First-principles data

With DFT (r2SCAN), we obtain for Ce on In's site in InAl7N8 in Cm (an ordered alloy) a cerium Bader net charge at a total defect charge of +1 of 2.02 e and a cerium Bader net charge at a total defect charge of 0 of 1.77 e. With DFT (r2SCAN), we obtain for the Ce$_\text{Ba}$ defect in tetragonal TiBaO$_3$ (remark: the perfect host is probably unstable at 0 K) a cerium Bader net charge at a total defect charge of +2 of 2.39 e and a cerium Bader net charge at a total defect charge of +1 of 2.19 e.